First-principles data

* ZnPS3 in C2/m, No. 12, two-dimensional structure, 3 layers thick: LDA E_vac − E_VBM 6.18 eV
* chalcopyrite silver aluminum sulfide in I-42d, No. 122, (1 1 0) face, 4.0 Å thick layer: HSE E_vac − E_VBM 7.01 eV